{"formula": "Rh₃PtZn₄", "sg": "R3̄m", "xc": "r2SCAN", "spectral width of the hyperbolic regime [eV]": 0.00, "avg. Im ε_inter for λ from 800 to 2500 nm": 15}